Calculations on the reaction O-H* + MoCl5 → O-MoCl4* + HCl at a full inhibitor layer of (dimethylamino)trimethylsilane (bound by SiMe3(NMe2) + H* → SiC3H9* + C2H7N; 3.4 per nm²), less one molecule per cell, on amorphous TiO2 with 4.1×10¹⁴ OH/cm² (1.46 nm² cell, gas at 10 Pa) with transition-state theory on optB88-vdW//r²SCAN+rVV10 (remark: not checked against measurements; one patch of a glass that a learned potential made; with estimated vibrations) yield a log10 of the rate constant from the adsorbed state in s⁻¹ at 400 °C of 7.3.
With transition-state theory on rev-vdW-DF2//r²SCAN+rVV10, we obtain for the reaction HfCpCl3 → Hf(C5H5)Cl2* + Cl* (HfCpCl3 = trichloro(cyclopentadienyl)hafnium) at a full inhibitor layer of bis(dimethylamino)dimethylsilane (bound by SiMe2(NMe2)2 → SiC6H17N2* + ½ H2; 1.9 per nm²) on clean Ru(0001) (1.57 nm² cell, gas at 10 Pa) (remark: not checked against measurements; from a constrained structure, not a true saddle; the inhibitors move aside, over an unknown barrier; the top may be a constrained point on the way into the layer; with estimated vibrations) a log10 of the rate constant from the adsorbed state in s⁻¹ at 250 °C of 0.8.